Mo5N15Ti11 [P4mm, tetragonal] by r2SCAN meta-GGA → K0 307 GPa
Ba17Hf18N36 [P4mm] by r2SCAN meta-GGA → K0 108 GPa
CTiV [R-3m, rhombohedral] by r2SCAN meta-GGA → K0 183 GPa
CdTaTiW3 [P4/nmm, tetragonal] by r2SCAN meta-GGA → K0 170 GPa